Computed values

ruthenium (0001) bearing a complete H adlayer in the fcc positions, O atom (in a molecule with no bond to the surface; bonded to C) of intact adsorbed benzaldehyde, θ = 0.99 nm⁻² by r2SCAN ΔSCF on r2SCAN+rVV10 geometries (remark: not checked against measurements) => initial-state part of the O 1s shift (relative to O bonded to C in gaseous benzaldehyde, after adding the adsorbate-free surface's work function) 0.35 eV
a-ZrO2/a-Al2O3 stack, O atom (bonded to 1 Al at 1.82 Å and 2 Zr at 2.09 to 2.11 Å; 2.4 Å from the defect's centre; at the interface) at an O vacancy (charge +1; spin moment 1 μB; 1.8 Å into the amorphous ZrO2 from the interface) in a stack by PBEsol ΔSCF on HSE06 geometries (remark: atoms' shifts narrowly missed their lab check; one small model of the interface) => initial-state part of the O 1s shift (relative to the mean line inside the amorphous ZrO2 without the defect) 0.42 eV, final-state (screening) part of the O 1s shift (relative to the mean line inside the amorphous ZrO2 without the defect) 0.28 eV
bare NiSi(010), in the setting Pnma, whose b is the shortest axis, O atom (bonded to C; O-C 1.14 Å) of intact adsorbed Ni(CO)4, coverage 0.89 per nm² by r2SCAN ΔSCF on r2SCAN+rVV10 geometries (remark: not checked against measurements; the thin slab distorts; the surface is metastable, as it has a lower form; partly dissociated, with a bond stretched by over 18%; at best metastable, as a reacted form is lower) => initial-state part of the O 1s shift (relative to O bonded to C in gaseous Ni(CO)4, after adding the adsorbate-free surface's work function) 0.27 eV
pristine Cu2O(111), O atom (bonded to H and C; donating 2 H bonds to O) of intact adsorbed acetylacetone (enol), θ = 0.81 nm⁻² by r2SCAN ΔSCF on r2SCAN+rVV10 geometries (remark: its lab check passed, but had no case like this; another termination may be more stable; the surface is metastable, as it has a lower form; includes a rearrangement of the slab) => initial-state part of the O 1s shift (relative to the substrate's own line) 1.03 eV
hydroxyl-covered hexagonal La2O3(0001) bearing 10.0 OH groups per square nanometer, surface O atom (bonded to H and 2 La, and to Ti of the adsorbate; level with the adsorbate-free surface's top heavy atom; one of 2 alike) beside the adsorbed product of the step O-H* + TiCl4 → O-TiCl3* + HCl, θ = 0.83 nm⁻² by r2SCAN ΔSCF on r2SCAN+rVV10 geometries (remark: its lab check passed, but had no case like this; one of several forms of this termination; the surface is metastable, as it has a lower form; the substrate's O line converged slowly; the product may have lower forms) => initial-state part of the O 1s shift (relative to the substrate's own line) 1.65 eV
hydroxylated m-HfO2(001) at a bridging OH coverage of 7.6 nm⁻², surface O atom (bonded to Mo of the adsorbate; 4.3 Å above the adsorbate-free surface's top heavy atom) beside reacted MoF6 (split into F5MoO (with O from the slab, on Hf) and F (on Hf)), θ = 0.95 nm⁻² by r2SCAN ΔSCF on r2SCAN+rVV10 geometries (remark: its lab check passed, but had no case like this; other products may be lower) => initial-state part of the O 1s shift (relative to the substrate's own line) 1.83 eV
Si(001)–Si4O5N2 interface, O atom (bonded to 2 Si at 1.63 to 1.64 Å with an angle of 130°; 0.2 Å from the defect's centre; 3.2 Å into the amorphous Si4O5N2 from the interface) at an N vacancy (charge 0; spin moment 1 μB; 3.0 Å into the amorphous Si4O5N2 from the interface) in a stack by PBEsol ΔSCF on HSE06 geometries (remark: atoms' shifts narrowly missed their lab check; one small model of the interface; atoms move off their sites) => initial-state part of the O 1s shift (relative to the mean line inside the amorphous Si4O5N2 without the defect) -0.31 eV, final-state (screening) part of the O 1s shift (relative to the mean line inside the amorphous Si4O5N2 without the defect) -0.30 eV
SiO2 on the polar faces of Al0.25Ga0.75N, O atom (bonded to 1 Si at 1.60 Å and 1 Ga at 1.81 Å with an angle of 120°; 3.1 Å from the defect's centre; 0.9 Å into the amorphous SiO2 from the interface at the metal face (0001) of Al0.25Ga0.75N) at a Ga dangling bond (backed by three N) (charge 0; spin moment 1 μB; 0.5 Å into the Al0.25Ga0.75N from the interface at the metal face (0001) of Al0.25Ga0.75N) in a stack by PBEsol ΔSCF on HSE06 geometries (remark: atoms' shifts narrowly missed their lab check; one small model of the interface) => initial-state part of the O 1s shift (relative to the mean line inside the amorphous SiO2 without the defect) -0.61 eV, final-state (screening) part of the O 1s shift (relative to the mean line inside the amorphous SiO2 without the defect) -0.98 eV
amorphous SiO2 on amorphous InGaZnO4, O atom (bonded to 1 Ga at 1.82 Å and 2 Zn at 2.00 to 2.05 Å; 2.6 Å from the defect's centre; 6.8 Å into the amorphous InGaZnO4 from the interface) at W on Ga's site with added H (charge +3; spin moment 1 μB; 6.8 Å into the amorphous InGaZnO4 from the interface) in a stack by PBEsol ΔSCF on HSE06 geometries (remark: atoms' shifts narrowly missed their lab check; one small model of the interface; includes a wider rearrangement of the stack; an unsure alignment) => initial-state part of the O 1s shift (relative to the same atom without the defect) 0.60 eV, final-state (screening) part of the O 1s shift (relative to the same atom without the defect) 0.04 eV
(2×1)-reconstructed Ge(100) surface with each dimer atom capped by one H, O atom (in HO3Ru; bonded to Ru) of reacted RuO4 (split into GeHO3Ru (with GeH from the slab, on Ge) and O (on Ge)), θ = 0.78 nm⁻² by r2SCAN ΔSCF on r2SCAN+rVV10 geometries (remark: not checked against measurements; other products may be lower) => initial-state part of the O 1s shift (relative to O bonded to Ru in gaseous RuO4) -0.79 eV
Mo(110), with half a layer of O in threefold hollows (2×1), O atom (bonded to C and Si; one of 2 alike) of intact adsorbed Si(OEt)4, coverage 0.89 per nm² by r2SCAN ΔSCF on r2SCAN+rVV10 geometries (remark: not checked against measurements; at best metastable, as a reacted form is lower) => initial-state part of the O 1s shift (relative to O bonded to C and Si in gaseous Si(OEt)4, after adding the adsorbate-free surface's work function) 1.58 eV
Ge(111)–GeO2 interface, O atom (bonded to 2 Ge at 1.73 to 1.79 Å with an angle of 136°; 3.6 Å from the defect's centre; 0.5 Å into the amorphous GeO2 from the interface) at a Ge dangling bond (backed by three Ge) (charge 0; spin moment 1 μB; 1.0 Å into the Ge from the interface) in a stack by PBEsol ΔSCF on HSE06 geometries (remark: atoms' shifts narrowly missed their lab check; one small model of the interface) => initial-state part of the O 1s shift (relative to the mean line inside the amorphous GeO2 without the defect) -0.15 eV, final-state (screening) part of the O 1s shift (relative to the mean line inside the amorphous GeO2 without the defect) -0.75 eV
a-HfO2/a-Al2O3 stack, O atom (bonded to 3 Hf at 2.04 to 2.16 Å; 5.1 Å from the defect's centre; 5.8 Å into the amorphous HfO2 from the other interface) at an O vacancy (charge -2; spin moment 2 μB; 5.1 Å into the amorphous HfO2 from the interface) in a stack by PBEsol ΔSCF on HSE06 geometries (remark: atoms' shifts narrowly missed their lab check; one small model of the interface; includes a wider rearrangement of the stack) => initial-state part of the O 1s shift (relative to the same atom without the defect) -0.27 eV, final-state (screening) part of the O 1s shift (relative to the same atom without the defect) -0.04 eV
beta-Si3N4 (0001) (clean surface), O atom (in CHO; bonded to C, and to Si of the surface) of reacted HCOOH (split into OH (on Si) and CHO (on N and Si)), θ = 0.67 nm⁻² by r2SCAN ΔSCF on r2SCAN+rVV10 geometries (remark: not checked against measurements; the surface is metastable, as it has a lower form; other products may be lower) => initial-state part of the O 1s shift (relative to O bonded to C in gaseous HCOOH) 2.35 eV
hafnon (HfSiO4), nearest-neighbor V_Hf–V_O pair, charge 0, atom: O with 1 O at 1.49 Å and 1 Si at 1.70 Å, 1.9 Å from the defect by r2SCAN ΔSCF (remark: such values missed their lab check) => initial-state part of the O 1s shift (relative to the perfect crystal) 2.01 eV